Simulation summary

Q: What does transition-state theory on rev-vdW-DF2//r2SCAN+rVV10 give for trichloro(cyclopentadienyl)hafnium adsorbed on pristine Mo(110) (1.12 nm² supercell, gas pressure 10 Pa) (remark: this method missed its lab check on desorption; the adsorbed molecule has a nearly broken bond)?
A: The log10 of the equilibrium fractional coverage by the intact molecule at 250 °C, ignoring reactions is 0.0.

Q: What does r2SCAN meta-GGA give for a Ga atom (bonded to 5 O; 3.37 Å from the defect) at an O vacancy holding two H (charge +2; as one H on metal and a hydroxyl; the missing O was bonded to 3 In and 1 Zn; nearest metals In at 2.0 Å, In at 2.3 Å, In at 2.4 Å, Zn at 2.4 Å and Zn at 3.0 Å) in amorphous InGaZnO4 (remark: such values missed their lab check; a learned potential made the glass)?
A: The ⁷¹Ga QCC (C_Q) is -22.6 MHz and the electric field gradient asymmetry parameter is 0.30.

Task: estimate the r2SCAN meta-GGA result for C_O-La_Al in α-Al₂O₃ (charge 0, C1 symmetry, local vibrational mode: the highest of 2).
Answer: fractional contribution of the defect's carbon atom to the kinetic energy of the mode 0.75, fractional contribution to the mode's kinetic energy from the larger contributor of 2 aluminum atoms 1.90 Å from the defect's carbon 0.11, mode kinetic energy fraction on Al at 1.96 Å from the defect's C 0.03, fraction of the mode's kinetic energy on an Al atom 1.90 Å from the defect's C (smaller fraction of 2 such atoms) 0.02 and angle between the c axis and the displacement of the defect C atom 28 degrees

Task: estimate the PBE0-D3(BJ)//ωB97X-D3(BJ) result for gaseous RuO(chd)(CO)2 (chd: 1,3-cyclohexadiene) (remark: a species has a lower, rearranged form).
Answer: singlet–triplet energy difference (triplet minus singlet) 41.6 kJ mol⁻¹

Q: What does ωB97M-V//ωB97X-D3(BJ) give for gaseous MoOBr2?
A: The spin multiplicity M of the ground electronic state is 3.

Q: What does rev-vdW-DF2 give for SiF₂* → SiF* + F* on Ir(211) (remark: not checked against measurements)?
A: The reaction energy for separately adsorbed reactants and products is 0.07 eV.

Task: estimate the LAK + Boltzmann transport with a constant mean free path result for tetragonal LiGe (lithium germanide) [I4₁/a] (r2SCAN lattice parameters and atomic positions) (remark: the same calculation in r2SCAN missed its lab check; its Fermi surface is small, so slight doping could change this greatly).
Answer: apparent Hall density at T = 295 K based on the magnitude of the average RH 0.0422 ×10²² cm⁻³ and 295 K Hall mobility per nm of MFP 4.45 cm²/(V s)

Q: What does r2SCAN on r2SCAN+rVV10 geometries give for a surface Al atom (bonded to 3 N, and to F of the adsorbate; 0.1 Å above the adsorbate-free surface's top heavy atom; Al-N 1.84 to 1.92 Å, Al-adsorbate F 1.68 Å) beside reacted SF6 (split into F3S (on N) and 3 × F (on Al)) on bare, unpassivated (101̄0) AlN (adsorbed at a surface density of 1.08 × 10¹⁴ per cm²) (remark: other products may be lower)?
A: The Q_Bader of Al (ground state) is 2.44 e and the Bader charge on Al in the core-hole state, including the charge of the hole is 2.79 e.

Task: estimate the r2SCAN+rVV10 + harmonic transition-state theory on rescaled rev-vdW-DF2 geometries and vibrations result for F diffusion toward the bulk at the Si-terminated (111) surface of C54 TiSi₂ (axes a < b < c, the most weakly bound atom of an adsorbed layer of 4.4 F atoms/nm² (3 per cell), with the others left on the surface, from its most stable site on the surface to that up to 2.15 Å deep) (remark: not checked against measurements; the clean surface is partly reconstructed; metastable, as a structure with another adatom moved lies lower; a lower route may have been missed; the saddle leads to a state with another adatom moved).
Answer: decadic logarithm of the 200 °C rate coefficient in s⁻¹ -19.2, decadic logarithm of the 300 °C rate coefficient in s⁻¹ -13.8 and decadic logarithm of the 400 °C rate coefficient in s⁻¹ -10.0

Q: What does LAK on r2SCAN geometries give for an O atom (bonded to 1 In, 1 Ga and 1 Zn; 3.21 Å from the defect) at an O vacancy holding one H (charge -1; as H on metal; the missing O was bonded to 1 Ga and 3 Zn; nearest metals Ga at 1.8 Å, Zn at 1.9 Å, Zn at 2.2 Å, Zn at 2.6 Å and Zn at 3.3 Å) in amorphous In-Ga-Zn oxide (In:Ga:Zn = 1:3:6) (remark: such values missed their lab check; a learned potential made the glass; metals trap two of the electrons, and in HSE06 such forms are almost never as stable as charge +1)?
A: The ¹⁷O C_Q is 5.02 MHz.

Task: estimate the LAK on r2SCAN geometries result for a Zn atom (bonded to 5 O; 3.89 Å from the defect) at interstitial H (charge -1; as H on metal; nearest metals Zn at 1.7 Å, Ga at 1.7 Å, Zn at 2.3 Å, Zn at 2.7 Å and Ga at 3.1 Å) in amorphous mixed oxide of indium, gallium and zinc in the atomic proportions 4:1:1 (remark: such values missed their lab check; a learned potential made the glass; usually not the lowest form at this charge).
Answer: ⁶⁷Zn quadrupolar coupling constant C_Q -22.1 MHz

Task: estimate the transition-state theory on HSE06-D3(BJ)//r2SCAN+rVV10 result for the reaction [C2H5S]* + Hf(NMe2)4 → NMe2* + [C2H5S]Hf(NMe2)3 (Hf(NMe2)4 = tetrakis(dimethylamido)hafnium) at a full inhibitor layer of ethanethiol (bound by EtSH + OH* → C2H5S* + H2O; 3.3 per nm²) on amorphous HfO₂ with 6.7 OH/nm² (1.19 nm² supercell, gas pressure 10 Pa) (remark: not checked against measurements; from a constrained structure, not a true saddle; in the adsorbed product the ligand only bridges to the surface; one patch of a glass that a learned potential made; the products lie above the transition state; with estimated vibrations).
Answer: log10 of the backward rate constant (s⁻¹) at 250 °C 7.5

Q: What does ωB97X-D3(BJ) give for gaseous Al(MeCp)Me⁻ (singlet, rearranged, anion of: methyl(methylcyclopentadienyl)aluminium)?
A: The zero-point vibrational energy (ZPVE) is 3.927 eV.

Q: What does harmonic transition-state theory on rev-vdW-DF2 give for the reaction SiCl2SiCl3* → SiCl3* + SiCl2* on Si-terminated tetragonal MoSi2(112) precovered with 3.2 CH per nm² (slab area 1.24 × 10⁻¹⁴ cm² per cell) (remark: this method missed its lab check on clean surfaces' barriers; the barrier may be too high, as the path starts above the reactants' lowest state; the surface itself rearranges)?
A: The log10 of the forward rate coefficient in s⁻¹ at 200 °C is 3.8, the log10 of the forward rate coefficient in s⁻¹ at 300 °C is 5.3 and the log10 of the forward rate coefficient in s⁻¹ at 400 °C is 6.3.

Task: estimate the ωB97M-V/C-PCM//B3LYP-D4 result for the aqueous oxidation of the Si-Si bond of SiH2(SiH3)-SiH3 (a cluster model of silicon) by H2O2 with F⁻ (multi-step oxidation pathway, 3 extra explicit waters, 1 mol L⁻¹ pre-associated etchant) (remark: this method missed its lab check; the change with temperature is unreliable).
Answer: common logarithm of the transition-state theory (TST) rate per bond per second with 1 molar pre-associated etchant at 80 °C -3.0

Task: estimate the ωB97M-V/SMD//B3LYP-D4 result for water attack facilitated by H₃PO₄(aq) on the SiN_x model cluster Si(NH₂)₃-NHSiF₃ with rupture of the Si–N bond (1 M etchant, 3 more waters treated explicitly, associative channel) (remark: this method missed its lab check).
Answer: product complex (PC) electronic energy relative to infinitely separated reactants -173.2 kJ mol⁻¹

Q: What does rev-vdW-DF2 on r2SCAN+rVV10 geometries give for one H2O molecule in Si₄O₅N₂ glass (lowest-energy site in one cell, centered 2.36 Å from the nearest atom of the pristine glass, shortest contact H–O 1.34 Å) (remark: not checked against measurements; a learned potential made the glass; bonds of the glass change; for the intact gas, which may also react with the glass)?
A: The dissolution energy (referenced to the free gas, negative if favorable) is -1.00 eV.

Q: What does transition-state theory on optB88-vdW//r2SCAN+rVV10 give for the reaction O-H* + Hf(MeCp)2Me(OMe) → O-Hf(MeCp)2(OMe)* + CH4 (Hf(MeCp)2Me(OMe) = methoxo(methyl)bis(methylcyclopentadienyl)hafnium) on β-Si₃N₄(0001) with surface group densities of 6.0 nm⁻² (OH) and 6.0 nm⁻² (NH) (1.50 nm² supercell, gas pressure 10 Pa) (remark: r2SCAN+rVV10 missed its lab check on sticking probabilities; a lower path may exist; the slab has a lower form; with estimated vibrations)?
A: The log10 of the net rate per site in s⁻¹ at 150 °C, ignoring competing reactions is 3.0, the log10 of the net rate per site in s⁻¹ at 250 °C, ignoring competing reactions is 2.1, the log10 of the net rate per site in s⁻¹ at 350 °C, ignoring competing reactions is 1.5 and the log10 of the net rate per site in s⁻¹ at 450 °C, ignoring competing reactions is 1.1.

Task: estimate the r2SCAN with a full core hole result for an O atom (neighbours Ga at 1.84 Å (which has 4 O), In at 2.19 Å (6 O), In at 2.28 Å (6 O), Zn at 2.35 Å (5 O); 2.68 Å from the defect) at an O vacancy (charge +2; the missing O was bonded to 2 In and 1 Zn; nearest metals Zn at 2.2 Å, In at 2.3 Å, In at 2.7 Å, Zn at 3.2 Å and In at 3.3 Å) in amorphous mixed oxide of indium, gallium and zinc in the atomic proportions 5:1:3 (convolved with a 1 eV broadening function, energies calibrated on the observed peak of ZnO) (remark: not checked against measurements; a learned potential made the glass).
Answer: X-ray absorption cross-section σ at O K-edge peak 1 of 2 1.45 Mb and O K-edge XANES peak height (absolute cross section, 2nd of 2 peaks) 0.66 Mb

Task: estimate the optB88-vdW//rev-vdW-DF2 result for Rh(211) slab with an Al(CH₃) adsorbate layer (slab area 1.07 × 10⁻¹⁴ cm² per cell) (remark: not checked against measurements).
Answer: ΔEf per adsorbate at 10.3 nm^-2 vs. Al(s), CH₄(g), H₂(g), mean -1.38 eV and ΔEf per adsorbate at 11.2 nm^-2 vs. Al(s), CH₄(g), H₂(g), mean -1.19 eV

Q: What does r2SCAN+rVV10 give for the band of the bend of SiH bonded to three C (6 modes per cell) at the reacting site before the step SiH4(g) → SiH3* + H* (at two bonded surface atoms (bare Si and bare C)) on otherwise H-covered 4H-SiC(11-20) (1.1 nm² cell) (remark: less sure, as it couples to atoms that were held)?
A: The intensity-weighted ⟨ν̃_harm⟩ is 803 cm⁻¹ and the ν̃_harm with H replaced by ²H is 601 cm⁻¹.

Task: estimate the r2SCAN+rVV10 result for a surface W atom (bonded to H and 10 W, and to 2 B of the adsorbate; 0.1 Å above the adsorbate-free surface's top heavy atom) beside reacted B2H6 (split into BH3 (on W), BH2 (on W) and H (on W)) on bare W(110) surface (adsorbed at a surface density of 0.88 × 10¹⁴ per cm²) (remark: other products may be lower).
Answer: d(W–H) 1.88 Å, shortest W–W bond 2.70 Å, W-W bond length (max) 3.23 Å, shortest surface–adsorbate W–B distance 2.20 Å and max. W-B bond length (substrate-adsorbate) 2.63 Å

Task: estimate the CCSD(T)//ωB97X-D3(BJ) result for the gas-phase dissociative ionization e⁻ + BCl3(OMe2) → BCl3 + Me2O⁺ + 2 e⁻ (remark: not checked against measurements).
Answer: 0 K thermochemical threshold energy 10.50 eV

Task: estimate the r2SCAN ΔSCF on r2SCAN+rVV10 geometries result for a surface Co atom (bonded to 7 Si, and to Al of the adsorbate; 0.6 Å below the adsorbate-free surface's top heavy atom) beside intact adsorbed AlCl3 on bare CoSi₂(111) slab whose topmost trilayer is Si–Co–Si (adsorbed at a surface density of 0.91 × 10¹⁴ per cm²) (remark: its lab check passed, but had no case like this).
Answer: binding energy offset of the cobalt 2p3/2 photoemission peak from the substrate's own peak 0.20 eV, initial-state component of the Co 2p3/2 binding energy shift with respect to the substrate line 0.24 eV and Co 2p3/2 XPS shift due to final-state effects, measured from the substrate's own peak -0.04 eV